Within DFT-PBEsol, hexagonal TiClF (space group P6$_{3}$/mmc) is found to have a density of states within about 0.2 eV of the Fermi energy of 0.630 states/eV per atom, a spin polarisation near the Fermi level of 60.78 % and a maximum local spin moment of 0.647 Bohr magnetons. A (101) slab of tetragonal TiSb$_{2}$ (space group I4/mcm) (4.3 Å film) was studied in DFT-PBEsol, where its density of states within about 0.2 eV of the Fermi energy equals 0.944 states/eV per atom. CdO (space group Fm-3m) was studied in optB86b-vdW, where its density of states within about 0.2 eV of the Fermi energy equals 0.231 states/eV per atom and its mean magnitude of the group velocity on the Fermi surface equals 2.271 10⁵ m/s. Within DFT (r2SCAN), trigonal InAl$_{2}$P$_{3}$ (space group P3m1) is found to have a density of states within about 0.2 eV of the Fermi energy of 0.333 states/eV per atom. The (010) surface of TaNb2C3 (space group Immm) (6.7 Å film) was studied in DFT-PBEsol, where its density of states within about 0.2 eV of the Fermi energy equals 0.408 states/eV per atom. A (100) slab of tetragonal CoGa$_{3}$ (space group P4$_{2}$/mnm) (6.3 Å film) was studied in DFT-PBE, where its density of states within about 0.2 eV of the Fermi energy equals 0.786 states/eV per atom. The (100) surface of TiVO4 (space group P-421m) (6.8 Å film) was studied in vdW-DF-cx (remark: doubtful), where its density of states within about 0.2 eV of the Fermi energy equals 0.292 states/eV per atom and its spin polarisation near the Fermi level equals 70.92 %. A (110) slab of cubic NbC (space group F$\bar{4}$3m) (10.3 Å film) was studied in revPBE, where its density of states within about 0.2 eV of the Fermi energy equals 0.463 states/eV per atom. TeSe (space group P4/mmm) was studied in DFT-PBEsol, where its density of states within about 0.2 eV of the Fermi energy equals 0.599 states/eV per atom. Within DFT-PBE, tetragonal Hf$_{5}$CN$_{4}$ (space group I4/m) is found to have a density of states within about 0.2 eV of the Fermi energy of 0.285 states/eV per atom. Within PBE+D3(BJ), a sheet of TaMoAs2I2 (space group Cm) (2 layers) is found to have a density of states within about 0.2 eV of the Fermi energy of 0.415 states/eV per atom. Within rVV10, the (0001) surface of NbMo2 (space group P-3m1) (5.6 Å film) is found to have a density of states within about 0.2 eV of the Fermi energy of 1.285 states/eV per atom. Within DFT-PBE, tetragonal Nb$_{4}$CN$_{2}$ (space group I4/mmm) is found to have a density of states within about 0.2 eV of the Fermi energy of 0.474 states/eV per atom. rhombohedral ordered Hf$_{0.5}$Ti$_{0.5}$C (space group R$\bar{3}$m) was studied in DFT (LDA), where its density of states within about 0.2 eV of the Fermi energy equals 0.150 states/eV per atom. Within DFT-PBE, a (110) slab of C49 HfSi$_{2}$ (space group Cmcm) (14.3 Å film) is found to have a density of states within about 0.2 eV of the Fermi energy of 0.352 states/eV per atom. MnCdPI (space group P3m1) was studied in DFT-PBE, where its density of states within about 0.2 eV of the Fermi energy equals 0.494 states/eV per atom, its mean magnitude of the group velocity on the Fermi surface equals 3.642 10⁵ m/s, its spin polarisation near the Fermi level equals -18.98 % and its maximum local spin moment equals 3.626 Bohr magnetons.